Computed values

crystal & case & method & remark & shortest bond from adsorbate H to surface Hf [Å] & largest Ge-H bond length change upon adsorption [Å] \\
\hline
GeH$_4$ on fluorinated monoclinic HfO$_2$($\bar{1}$11) with 18.3 F/nm² & coverage 0.76 per nm², intact & r2SCAN+rVV10 & the surface is metastable, as it has a lower form & 2.38 & 0.026 \\